Calculated properties

crystal, case, theory, remark, result
"hydroxylated monoclinic ZrO2(-111) with 2.3 singly coordinated (terminal) OH, 2.3 bridging OH and 2.3 H2O per nm²", "reaction O-H* + SiH3(NiPr2) → O-SiH3* + HNiPr2 (first ligand exchange), slab model with a 1.33 nm² lateral cell", ωB97M-V//r2SCAN+rVV10, "r2SCAN+rVV10 missed its lab check on barriers; other bonds change too; the path ends above the lowest product, and the step's own rise may be far lower", "overall barrier height, largest energy difference between any state and a later, higher one, counting desorption 0.99 eV"
inward diffusion of C at the Si-terminated ZrSi2(021) surface, "axes c < a < b, 1.6 C atoms/nm², from its most stable site on the surface to that up to 2.58 Å deep", rev-vdW-DF2, not checked against measurements, overall electronic energy barrier (w/o ZPVE) 1.68 eV; change in the energy barrier on including zero-point energy -0.03 eV; preexponential factor A at 300 °C 7.1e+12 s⁻¹
N penetration into Ru(10-11), "initial state: most stable surface site, final state: most stable subsurface site down to 2.15 Å, moving atom: the most weakly adsorbed of 3 N per cell (4.5 nm⁻²), others remain adsorbed", RPBE on rescaled rev-vdW-DF2 geometries, not checked against measurements, overall electronic energy barrier (w/o ZPVE) 1.85 eV
"hydroxylated monoclinic HfO2(-111) with 2.3 singly coordinated (terminal) OH, 2.3 bridging OH and 2.3 H2O per nm²", "reaction O-H* + Zr(NMe2)4 → O-Zr(NMe2)3* + HNMe2 (first ligand exchange), slab model with a 1.31 nm² lateral cell", r2SCAN+rVV10, this method missed its lab check on barriers; a barrierless path may exist; includes a rearrangement after desorption; other bonds change too, "overall barrier height, largest energy difference between any state and a later, higher one, counting desorption 0.01 eV"
α-AlF3 (11-20), "ligand transfer F* + B(CH3)3 → CH3* + BF(CH3)2, which hands CH3 to a top Al atom (originally bonded to 5 F), periodic surface cell, 1.39 nm² in area", RPBE//r2SCAN+rVV10, r2SCAN+rVV10 missed its lab check on barriers; a more strongly bound state lies off this path, "maximum energy climb along the path through desorption, from any state to a later one 0.74 eV"
inward transport of atomic fluorine at the silicon-terminated (112) facet of WSi2 in its tetragonal form, "initial state: most stable surface site, final state: most stable subsurface site down to 2.15 Å, moving atom: the most weakly adsorbed of 4 F per cell (4.8 nm⁻²), others remain adsorbed", rev-vdW-DF2, not checked against measurements; the saddle leads to a state with another adatom moved, overall electronic energy barrier (w/o ZPVE) 4.93 eV; change in the energy barrier on including zero-point energy -0.01 eV; preexponential factor A at 300 °C 9.7e+11 s⁻¹
H penetration into Rh(100), "10.4 hydrogen adatoms per square nanometer (6 per cell), all left on the surface but the most weakly bound, which moves from its best buried site no deeper than 2.15 Å to its best site 2.15 to 4.3 Å deep", r2SCAN+rVV10 on rescaled rev-vdW-DF2 geometries, not checked against measurements; the saddle leads to a state with another adatom moved, overall electronic energy barrier (w/o ZPVE) 0.34 eV
"OH-terminated a-SiO2, 4.1 OH/nm²", "etch step (*O)2SiF2 + HF(g) + NH3(g) → (*O)SiF3 + *OH + NH3(g) (HF breaking the Si-O back bond, with NH3 as the proton's relay), one Si at the site coordinated before the step to F at 1.58 and 1.58 Å and O at 1.59 and 1.61 Å, 1.45 nm² simulation cell", RPBE//r2SCAN+rVV10, "r2SCAN+rVV10 missed its lab check on barriers; a barrierless path may exist; a better way to the gas may need less; a higher saddle may lie on the way; one patch of a glass that a learned potential made; one site of one small amorphous model; the reference surface relaxed to a lower form; the saddle covers only a later part of the step; the surface is metastable, as it has a lower form", "maximum energy climb along the path through desorption, from any state to a later one 0.84 eV"